{"formula": "low-density non-crystalline InGaZnO4 (mass density 5.53 g/cm³)", "case": "O atom (bonded to 2 In and 1 Zn; 3.16 Å from the defect) at an O vacancy holding two H (charge 0; as two H on metals; the missing O was bonded to 3 In and 1 Ga; nearest metals Ga at 1.9 Å, In at 2.3 Å, In at 2.4 Å, In at 2.8 Å and Zn at 3.3 Å)", "xc": "r²SCAN", "remark": "such values missed their lab check; a learned potential made the glass; includes a lasting rearrangement of the glass", "¹⁷O NMR quadrupolar coupling parameter C_Q [MHz]": 5.41, "electric field gradient asymmetry parameter": 0.29}
{"formula": "CoCp2 adsorbed on bare β-Si3N4(0001)", "case": "coverage 0.67 per nm², intact", "xc": "r2SCAN+rVV10", "remark": "not checked against measurements; partly dissociated, with a bond stretched by over 18%; the surface is metastable, as it has a lower form", "energy of adsorption, negative when adsorption is favorable [eV]": -4.04}
{"formula": "HCOO* dissociation to CO2* + H* at the (100) surface of iridium", "xc": "r2SCAN+rVV10//rev-vdW-DF2", "remark": "the same calculation in rev-vdW-DF2 missed its lab check", "activation energy from the adsorbed reactant [eV]": 0.73}
{"formula": "polar Pca2₁ phase of HfO2 with 12.5 cat.% Gd and compensating vacancies on 3.12% of O sites", "case": "(001) film at -2% biaxial strain, one quasi-random Hf28Gd4O62 cell, uniform polarization reversal with oxygen crossing the cation planes, through Pbcm", "xc": "HSE06 on r2SCAN+rVV10 geometries", "remark": "4f levels left out", "calculated band-gap energy (at the transition state) [eV]": 4.5}